Formula; Symmetry; Theory; Reflectance R at λ = 589 nm [%]; Refractive index at 589 nm; Imaginary part of the refractive index at 589 nm; Refractive index at 193 nm; Imaginary part of the refractive index at 193 nm
YLuTi₂O₆; P-3m1; GGA-PBEsol; 16.48; 1.181; 0.948; 2.498; 1.093
Ba₂La₂O₅; P2₁/c; HLE17; 13.04; 2.131; 0.000; 2.398; 0.591